DFT (LDA) gives Zn<sub>3</sub>GaFeO<sub>6</sub> [R3m] a net moment of 0.22 μB/atom.